r2SCAN predicts that orthorhombic Nb2Pt3 (Fmmm) has a lattice constant a of 3.975 Å, a lattice constant b of 3.977 Å, a lattice constant c of 20.27 Å, a density of 15.99 g/cm³, a mean distance to the nearest neighbour of 2.790 Å and a mean distance from Pt to its 12 nearest neighbours of 2.838 Å.
r2SCAN predicts that a P substitutional on S (P_S) in rhombohedral BaCu3S3 (R-3) (1/12 substitution) has a lattice constant a of 6.704 Å, a lattice constant c of 22.13 Å, a mean distance from the doped site to its 4 nearest neighbours of 2.276 Å and a change in volume per atom of 0.186 %.
r2SCAN gives Cu substituting for Au in Ca3Pd8Au (R3m) (1 in 4) a lattice constant a of 5.358 Å, a lattice constant c of 26.27 Å, a mean distance from the doped site to its 16 nearest neighbours of 3.168 Å and a change in volume per atom of -0.078 %.
r2SCAN+D3(BJ) gives a Se substitutional on S (Se_S) in rhombohedral Ca2SCl2 (R-3m) (1/7 substitution) a lattice constant a of 4.056 Å, a lattice constant c of 27.11 Å, a mean distance from the doped site to its 6 nearest neighbours of 2.917 Å and a change in volume per atom of 0.739 %.